CdScPrH7 in C2/m, #12, spin polarization neglected by r2SCAN+rVV10 -> average volume per atom 10.0 Å^3/atom
Co3Fe5Hf2Sc2 in P-6m2, #187 by r2SCAN -> average volume per atom 14.3 Å^3/atom